1. La6 S2 Se3 Sn1 [C2/m]: r2SCAN+rVV10 interband ε2 (0.5 eV) 37, interband ε2 (0.75 eV) 13, interband ε2 (1 eV) 6.5, interband ε2 (1.25 eV) 5.3, interband ε2 (1.5 eV) 6.0, interband ε2 (2 eV) 5.7
2. Zr3GeC2 [P63/mmc]: r2SCAN meta-GGA interband ε2 (3 eV) 14, interband ε2 (5 eV) 9.1
3. YNi2Zn10 [Fmmm]: r2SCAN meta-GGA interband ε2 (3 eV) 16, interband ε2 (5 eV) 7.3
4. Mn1 Ni1 P2 Sc1 [I4̄m2]: r2SCAN meta-GGA interband ε2 (0.5 eV) 47, interband ε2 (0.75 eV) 37, interband ε2 (1 eV) 28, interband ε2 (1.25 eV) 36, interband ε2 (1.5 eV) 36, interband ε2 (2 eV) 20
5. Ga4 Ge3 Pd1 Sr2 [P4̄m2]: r2SCAN meta-GGA interband ε2 (3 eV) 15, interband ε2 (5 eV) 7.3
6. Al1 Ca4 Zn3 [R3̄m]: r2SCAN meta-GGA interband ε2 (0.5 eV) 24, interband ε2 (0.75 eV) 11, interband ε2 (1 eV) 8.4, interband ε2 (1.25 eV) 6.5, interband ε2 (1.5 eV) 6.1, interband ε2 (2 eV) 11
7. Bi2 Hf1 Zr3 [Cmmm]: r2SCAN meta-GGA interband ε2 (3 eV) 14, interband ε2 (5 eV) 12
8. Ag3 Au1 Ba2 Zn4 [P4̄m2]: r2SCAN meta-GGA interband ε2 (0.5 eV) 69, interband ε2 (0.75 eV) 44, interband ε2 (1 eV) 34, interband ε2 (1.25 eV) 30, interband ε2 (1.5 eV) 22, interband ε2 (2 eV) 18